First-principles data

When Rh(CH3C(O)CHC(CH2)O)(CO)2* → Rh(CO)2* + CH3C(O)CHC(CH2)O* on Rh(111) is calculated with rev-vdW-DF2 (remark: this method missed its lab check; DFT didn't follow the whole path), the activation barrier from the adsorbed reactant is 1.00 eV.

We ran rev-vdW-DF2 on the reaction N2H4* → NH2NH* + H* on Mo(110) precovered with 1.7 (CH3)3CN per nm² (1.75 nm² cell) (remark: this method missed its lab check on clean surfaces' barriers) and found that its activation barrier from the adsorbed reactant is 0.52 eV and its reverse activation barrier from the separately adsorbed products is 1.87 eV.

When SiCH3(a) → CH3(a) + Si(a) on the Co(0001) facet is calculated with optB88-vdW//rev-vdW-DF2 (remark: the same calculation in rev-vdW-DF2 missed its lab check), the activation barrier from the adsorbed reactant is 1.37 eV.

We ran optB88-vdW//rev-vdW-DF2 on decomposition of adsorbed Ru(CH3)Cl3 to adsorbed RuCl3 and adsorbed CH3 on the Ru(0001) surface (remark: the same calculation in rev-vdW-DF2 missed its lab check; further bonds break past the saddle) and found that its activation barrier from the adsorbed reactant is 0.49 eV.

We ran rev-vdW-DF2 on CH3N(CH)CH2(a) → CH3N(CH)CH(a) + H(a) on the Ni(111) facet (remark: this method missed its lab check) and found that its activation barrier from the adsorbed reactant is 0.50 eV.

We ran RPBE//rev-vdW-DF2 on SiFI* dissociation into SiI* and F* on the Si-terminated C49-TiSi2(021) surface (a < c < b) and found that its activation barrier from the adsorbed reactant is 0.78 eV.

When the reaction MoH2Cp2* → MoH2(cyclo[CCHCHCHCH])(Cp)* + H* on Mo/N-terminated β-Mo2N(001) is calculated with optB88-vdW//rev-vdW-DF2 (remark: the same calculation in rev-vdW-DF2 missed its lab check; it probably has a faster way to split), the activation barrier from the adsorbed reactant is 0.55 eV and the energy of the transition state relative to the gas-phase reactant is -3.27 eV.

We ran optB88-vdW//rev-vdW-DF2 on the reaction CH3CH(CH3)NCHCH3* → CH3CH(CH3)NCCH3* + H* on Si-terminated CoSi2(111) (remark: the same calculation in rev-vdW-DF2 missed its lab check; the barrier may be too low, as DFT didn't follow the whole path) and found that its activation barrier from the adsorbed reactant is 0.61 eV and its energy of the transition state relative to the gas-phase reactant is -0.67 eV.

We ran r2SCAN+rVV10//rev-vdW-DF2 on decomposition of adsorbed CHNH2 to adsorbed NH2 and adsorbed CH on the W(110) surface (remark: the same calculation in rev-vdW-DF2 missed its lab check) and found that its activation barrier from the adsorbed reactant is 0.49 eV.

When the reaction SiH* → H* + Si* on Ni/Si-terminated NiSi(010) (axes b < a < c) is calculated with optB88-vdW//rev-vdW-DF2 (remark: the same calculation in rev-vdW-DF2 missed its lab check), the activation barrier from the adsorbed reactant is 0.16 eV.

When CCF(ads) → CF(ads) + C(ads) on Ir(111) is calculated with optB88-vdW//rev-vdW-DF2 (remark: the same calculation in rev-vdW-DF2 missed its lab check; the saddle has no imaginary mode on a rigid slab; DFT didn't follow the whole path), the activation barrier from the adsorbed reactant is 0.59 eV.

We ran optB88-vdW//rev-vdW-DF2 on SiCl3(a) → SiCl2(a) + Cl(a) on the Cu(111) facet (remark: the same calculation in rev-vdW-DF2 missed its lab check) and found that its activation barrier from the adsorbed reactant is 0.28 eV.

When the dissociation of MoO2* into MoO* and O* on Si-terminated hexagonal MoSi2(10-11) is calculated with RPBE//rev-vdW-DF2, the activation barrier from the adsorbed reactant is 0.92 eV.

We ran optB88-vdW//rev-vdW-DF2 on the reaction TaCl2* → TaCl* + Cl* on Si-terminated TaSi2(10-12) (remark: the same calculation in rev-vdW-DF2 missed its lab check) and found that its activation barrier from the adsorbed reactant is 0.20 eV.

We ran r2SCAN+rVV10//rev-vdW-DF2 on the reaction CoCp(CO)2* → CoCp(CO)* + CO* on Co/Si-terminated CoSi(100) (remark: the same calculation in rev-vdW-DF2 missed its lab check; the slab's lower magnetic state isn't used) and found that its activation barrier from the adsorbed reactant is 0.32 eV and its energy of the transition state relative to the gas-phase reactant is -2.18 eV.

When SiH2OH* → SiH2* + OH* on Si-terminated tetragonal WSi2(112) is calculated with RPBE//rev-vdW-DF2, the activation barrier from the adsorbed reactant is 0.05 eV.

We ran rev-vdW-DF2 on the reaction HCHO* → CH2* + O* on Ru/Si-terminated CsCl-type RuSi(110) (remark: this method missed its lab check) and found that its activation barrier from the adsorbed reactant is 0.90 eV and its energy of the transition state relative to the gas-phase reactant is -0.07 eV.

When breakdown of CH3N(C)CHC already adsorbed on Al/Co-terminated CoAl(110) into CH3NC* and CHC* is calculated with r2SCAN+rVV10//rev-vdW-DF2 (remark: the same calculation in rev-vdW-DF2 missed its lab check; the energy of spin polarization is rev-vdW-DF2's; the program warned about an electronic state; a much lower path may exist; the slab's lower magnetic state isn't used), the activation barrier from the adsorbed reactant is 1.35 eV.

When the reaction Ni(CO)4* → Ni(CO)3* + CO* on Al/Ni-terminated NiAl(110) precovered with 4.3 C2H5 per nm² (lateral cell area: 0.94 nm²) is calculated with rev-vdW-DF2 (remark: this method missed its lab check on clean surfaces' barriers; the layer rearranges into a higher form than its reference, and a lower one may exist), the activation barrier from the adsorbed reactant is 0.70 eV and the energy of the transition state relative to the gas-phase reactant is 0.43 eV.

When the reaction CH2C(C)N* → CH2CC* + N* on Al-terminated Al3Ta(110) is calculated with rev-vdW-DF2 (remark: this method missed its lab check), the activation barrier from the adsorbed reactant is 1.40 eV.

We ran r2SCAN+rVV10//rev-vdW-DF2 on the decomposition of adsorbed cyclo[C(CH3)(SiH2)CHCHCHCH] to adsorbed cyclo[C(CH3)(SiH)CHCHCHCH] and adsorbed H on Si-terminated PtSi(011) (cell axes b < a < c) (remark: the same calculation in rev-vdW-DF2 missed its lab check; the saddle has no imaginary mode on a rigid slab) and found that its activation barrier from the adsorbed reactant is 0.68 eV.

When the reaction Rh(CH3C(O)CC(CH3)O)* → Rh* + CH3C(O)CC(CH3)O* on Al/Rh-terminated RhAl(110) is calculated with RPBE//rev-vdW-DF2, the activation barrier from the adsorbed reactant is 0.05 eV.